Calculated properties

Calculations on the (001) surface of CuGa3As2Te2 (P-4m2) (ending in half a plane of Cu over Te, from the bulk band edges) with HSE06 hybrid DFT yield an E<sub>vac</sub> − E<sub>CBM</sub> of 3.86 eV.

Calculations on the (0001) surface of RbW3Cl9 (P-3) (ending in Rb over 6 Cl, from the bulk band edges) with HSE06 hybrid DFT yield an E<sub>vac</sub> − E<sub>CBM</sub> of 4.26 eV.